Calculations on the (10-10) surface of Zr3CoAl3Sn2 (space group P-62m) (6.0 Å film) with HSEsol yield a magnetic moment of 0.02 μB per atom. Calculations on the (100) face of Ni2Co (space group C2/c, No. 15) (8.0 Å film) with DFT (PBEsol) yield a magnetic moment of 1.03 μB per atom.